Task: estimate the r2SCAN meta-GGA result for rhombohedral BiAs3 [R-3m].
Answer: density 6.63 g/cm³, energy above competing phases 23 meV/atom, cohesive energy 2.72 eV/atom and states at Fermi level 0.14 per eV per atom

Task: estimate the r2SCAN meta-GGA result for monoclinic MgCa3Ge2O8(001) [P2_1/c].
Answer: surface energy 0.9 J/m2